Computed values

1. Ge2S3Se (P3m1): PBE+D3(BJ) atomic volume 20.0 Å^3/atom